DFT results

At the HSE12 level, Cr3Ga in Fm-3m shows a density of states within about 0.2 eV of the Fermi level of 0.367 states/eV per atom, a spin polarisation near the Fermi level of 1.86 % and a largest spin moment on one atom of 3.848 μB. According to HSE12, ScPt2Ga in P4/mmm has a density of states within about 0.2 eV of the Fermi level of 0.243 states/eV per atom, a mean Fermi velocity of 9.283 10⁵ m/s, a shear modulus (Hill average) of 60.48 GPa, a Young's modulus (Hill average) of 162.2 GPa, an elastic constant C11 of 222.2 GPa and an elastic constant C12 of 169.6 GPa.